Calculated properties

crystal  symmetry  system  method  remark  result
monoclinic Sr$_{3}$Al$_{2}$P$_{4}$  C2/c, monoclinic  -  DFT-r2SCAN  -  rms displacement of Sr along the a axis at 298 K 0.098 Å; RMS atomic displacement (Sr, b axis, 298 K) 0.093 Å; Sr c-axis RMS displacement at 298 K 0.120 Å; rms displacement of Al along the a axis at 298 K 0.087 Å; RMS atomic displacement (Al, b axis, 298 K) 0.082 Å; Al c-axis RMS displacement at 298 K 0.090 Å
TaON  I41md  holes  HSE06 with spin–orbit coupling  -  maximum PF/τ at 600 K with a Seebeck coefficient of at least 100 μV/K in magnitude 19 ×10¹⁰ W/(m K² s)
CdSeO4·H2O  P21/c  -  DFT-r2SCAN  -  root-mean-square displacement of Cd along one axis at 298 K 0.115 Å; root-mean-square displacement of H along one axis at 298 K 0.167 Å; root-mean-square displacement of Se along one axis at 298 K 0.099 Å; root-mean-square displacement of O along one axis at 298 K 0.128 Å
C-type lanthanum sesquioxide  -  valence-band holes  HSE06 with spin–orbit coupling  -  S at carrier concentration 1e+18 cm⁻³ and T = 300 K 604 uV/K; S at carrier concentration 1e+19 cm⁻³ and T = 300 K 407 uV/K; S at carrier concentration 1e+20 cm⁻³ and T = 300 K 220 uV/K; S at carrier concentration 1e+21 cm⁻³ and T = 300 K 84 uV/K
perovskite yttrium manganate  -  at 300 K  r²SCAN+U  -  κ$_{lat}$ (a axis) 5.0 W/(m·K); lattice thermal conductivity along the b axis 6.6 W/(m·K); lattice thermal conductivity κ$_{l}$ in the c direction 5.9 W/(m·K)
Ba2HoRuO6  Fm-3m  at 300 K  DFT-r2SCAN  -  frequency at 50% cumulative lattice thermal conductivity 82 1/cm; frequency at 90% cumulative lattice thermal conductivity 182 1/cm
NbV3O10  P-4m2  -  DFT-r2SCAN  -  n (E ⊥ c) 2.489; refractive index for light polarized along the c axis 1.858
rhombohedral Cu$_{3}$VTe$_{3}$Se  R3m, rhombohedral  at 300 K  DFT-r2SCAN  -  median phonon mean free path for heat conduction 93 nm; median heat-carrier speed 1.7 km/s; median τ of heat-carrying phonons 48 ps
triclinic tribarium tungstate  P-1, triclinic  at 300 K  DFT-r2SCAN  -  median phonon mean free path for heat conduction 6.9 nm; median heat-carrier speed 2.1 km/s; median τ of heat-carrying phonons 3.3 ps
orthorhombic LaScO3  Pnma  -  DFT-r2SCAN  -  electron Fröhlich parameter α$_{e}$ 3.09; electron polaron binding energy E$_{p}$ 222 meV; polaronic electron mass 2.7 m0; average energy of the polar longitudinal-optic modes 69 meV
monoclinic Mg$_{2}$CdSe$_{3}$  Cc, monoclinic  -  r²SCAN+rVV10 and r²SCAN  -  phonon frequency ω of the mode with the highest Raman intensity 59 1/cm; area percentage of the strongest Raman peak 29; absolute Raman scattering efficiency of the strongest line 88 ×10⁻⁹ per cm per sr; Raman scattering efficiency integrated over the whole spectrum 310 ×10⁻⁹ per cm per sr; isotropic average of the electronic dielectric tensor 4.83
triclinic PdSi$_{3}$P$_{2}$  P1, triclinic  n-type carriers  HSE06 with spin–orbit coupling  -  S at carrier concentration 1e+18 cm⁻³ and T = 300 K -337 uV/K; S at carrier concentration 1e+19 cm⁻³ and T = 300 K -155 uV/K; S at carrier concentration 1e+20 cm⁻³ and T = 300 K -49 uV/K
monoclinic magnesium chloroaluminate  C2/c, monoclinic  -  r²SCAN+rVV10  -  enthalpy of formation -1.94 eV/atom
ScSi4B18C  C2/m  holes  r²SCAN with spin–orbit coupling  The undoped crystal's own electrons and holes change the coefficient by 10 μV/K or more up to 10¹⁸ per cm³ at 900 K, and the second set's often at heavier doping and lower temperature too. Those values hang on the gap, and on giving electrons and holes the same relaxation time. r2SCAN usually makes a gap too narrow  S at carrier concentration 1e+18 cm⁻³ and T = 900 K 660 uV/K; S at carrier concentration 1e+19 cm⁻³ and T = 900 K 536 uV/K; S at carrier concentration 1e+20 cm⁻³ and T = 900 K 339 uV/K; S at carrier concentration 1e+21 cm⁻³ and T = 900 K 150 uV/K
cubic In$_{7}$GaP$_{8}$  F-43m, cubic  -  DFT-r2SCAN  -  temperature derivative of the energy gap at room temperature -0.31 meV/K; zero-point renormalization of the band gap -68 meV; total bandgap shift (zero-point + thermal) at room temperature -127 meV; change in band gap from 0 to 300 K -59 meV; isotropic average of the electronic dielectric tensor 9.70
orthorhombic ScSi$_{3}$  Cmcm, orthorhombic  -  DFT-r2SCAN  -  electron–phonon mass-enhancement parameter λ 0.47; partial λ of the lowest three phonon branches relative to λ$_{tot}$ 14 %; T$_{c}$ 1.4 K; superconducting Tc from anisotropic theory 1.7 K; McMillan T$_{c}$ 1.6 K; T$_{c}$^AD 1.6 K